Simulation summary

At the r²SCAN+SOC level, NaCu2VSe4 [No. 111] shows a calculated band gap of 0.89 eV.
According to HSE06+D3(BJ), ordered Mg0.5Zn0.5PbBr4 [No. 12] (-4.5% uniaxial strain along [010]) has a calculated band gap of 3.11 eV.
According to evGW@r²SCAN, BaScAgS2Se [Cmcm] has a calculated band gap of 2.79 eV.
According to mBJ, Cu4Zn2Ge2Se5S3 [P1] has a calculated band gap of 0.86 eV.
According to M08-HX, Sr3As2 [No. 164] (on the lattice of Ca3As2) has a calculated band gap of 2.87 eV.
According to HSE12, Ca3NF3 [No. 221] has a calculated band gap of 3.71 eV.
According to HSE, Cs2SeF2Br3Cl [No. 42] has a calculated band gap of 2.80 eV.
At the HSE level, Ti3WPt2 [No. 123] shows a calculated band gap of 0.00 eV.